DFT results

crystal; space group; case; functional; remark; residual resistivity in the dilute limit (averaged over directions) [μΩ cm per at.%]
titanium disilicide; #63; B_Si, the 4c Si site whose nearest neighbor is Si at 2.38 Å; RPBE + defect scattering theory; not checked against measurements; 3.55